Calculated properties

compound	space group	functional	result
Cs2B2S3O13	P21/c	DFT-r2SCAN	average Bader volume per Cs atom 38.1 Å^3; average Bader volume per B atom 1.2 Å^3; average Bader volume per S atom 3.6 Å^3; average Bader volume per O atom 16.0 Å^3
Na2ZnHf2Se6	C2/m	r2SCAN+rVV10	average Bader volume per Na atom 9.4 Å^3; average Bader volume per Zn atom 12.3 Å^3; average Bader volume per Hf atom 13.1 Å^3; average Bader volume per Se atom 34.2 Å^3
Co2VIn	P4/mmm	DFT-r2SCAN	average Bader volume per Co atom 13.8 Å^3; average Bader volume per V atom 10.0 Å^3; average Bader volume per In atom 16.8 Å^3
TiNiCuIn	F-43m	DFT-r2SCAN	average Bader volume per Ti atom 10.5 Å^3; average Bader volume per Ni atom 15.4 Å^3; average Bader volume per Cu atom 14.3 Å^3; average Bader volume per In atom 17.2 Å^3
ZnSbF6	R-3	DFT-r2SCAN	average Bader volume per Zn atom 8.6 Å^3; average Bader volume per Sb atom 11.4 Å^3; average Bader volume per F atom 15.6 Å^3
BaNbAs	P4/nmm	r2SCAN+rVV10	average Bader volume per Ba atom 42.3 Å^3; average Bader volume per Nb atom 17.8 Å^3; average Bader volume per As atom 30.2 Å^3
Zr6SnN	R-3	DFT-r2SCAN	average Bader volume per Zr atom 20.2 Å^3; average Bader volume per Sn atom 30.9 Å^3; average Bader volume per N atom 12.5 Å^3
Zr6C5	P3112	DFT-r2SCAN	average Bader volume per Zr atom 13.7 Å^3; average Bader volume per C atom 15.1 Å^3
Ta2IrSi2	C2/m	DFT-r2SCAN	average Bader volume per Ta atom 14.5 Å^3; average Bader volume per Ir atom 20.6 Å^3; average Bader volume per Si atom 12.9 Å^3
LiAl2(OH)6Br	P63/mcm	r2SCAN+rVV10	average Bader volume per Li atom 2.9 Å^3; average Bader volume per Al atom 3.1 Å^3; average Bader volume per O atom 14.9 Å^3; average Bader volume per H atom 2.7 Å^3; average Bader volume per Br atom 45.4 Å^3
C15H18F2O4	P21	r2SCAN+rVV10	average Bader volume per C atom 8.7 Å^3; average Bader volume per H atom 6.2 Å^3; average Bader volume per O atom 13.4 Å^3; average Bader volume per F atom 14.3 Å^3
Ta2O5 (tantalum pentoxide)	Cmcm	DFT-r2SCAN	average Bader volume per Ta atom 9.6 Å^3; average Bader volume per O atom 15.6 Å^3